Simulation summary

tetragonal ordered Zn0.2Cd0.8S0.8Te0.2 in I-4m2; PBEsol; average volume per atom 25.2 Å³/atom
Hf4CN2 in I-4m2, neutral Hf vacancy (5-fold site), 35-atom cell; rev-vdW-DF2; DOS within ~0.4 eV of E_F 0.441 states/eV per atom
monoclinic ordered Hf0.4Zr0.6S2 in C2/m, free-standing 2D crystal, 1 ML; r²SCAN+D3(BJ) (remark: doubtful: differences from other cells or methods may come from unequal k-meshes, smearings or other settings); harmonic mean of the directional hole effective masses 0.275 mₑ
tetragonal GeTiO4 in P-42_1m; PBE; theoretical largest energy gap near the Fermi level 1.488 eV; theoretical HOMO-LUMO gap 1.488 eV
trigonal MoGaSi in P3_212; RPBE; DOS within ~0.2 eV of E_F 0.515 states/eV per atom
tetragonal ordered Ba2Zr0.5Ti0.5SnO6 in I4/mmm; SCAN (remark: doubtful: it includes the strain energy of another functional's geometry); energy relative to the composition-weighted average of Ba2TiSnO6 and Ba2ZrSnO6 in their P4/mmm forms -2.432 meV atom⁻¹
rhombohedral LaY4N5 in R-3m, Se substitutional on N (site 2 of 3), 1 out of 15; PBE; a-axis lattice constant 3.564 Å; lattice parameter c 43.83 Å; average nearest-neighbor distance at the 6-coordinate dopant site 2.723 Å; volume change per atom 3.722 %
rhombohedral GaVC2(11-20) in R3m, 8.2 Å thin film; PBEsol; electron affinity χ 3.99 eV